{"compound": "KSiF5", "space_group": "Imm2", "method": "DFT (r2SCAN)", "nearest-neighbour bond length d(Si–F) [angstrom]": 1.61, "nearest-neighbour bond length d(K–F) [angstrom]": 2.66}